First-principles data

According to DFT (r2SCAN), AlBP2 (R3m, #160) has an elastic Debye temperature of 702.3 K.

According to PET-MAD-S 1.6 (machine-learned potential), Ca2MgAg4Zn3 (P-4m2, #115) has a lowest optical phonon at the zone centre (negative if imaginary) of 50.16 cm⁻¹.